DFT results

formula; symmetry; case; functional; computed band gap [eV]
NiAgCo₂; P4/mmm, no. 123; -; GGA-PBE; 0.00
Nb6CN2; P-3m1; -3% biaxial strain in the (0001) plane; r²SCAN; 0.00
PbSi₃O₈; C2, no. 5; -; LAK; 2.54
WMo₂S₆; -; isolated sheet, under an in-plane biaxial strain of +2.4%; HSE06@PBE; 1.94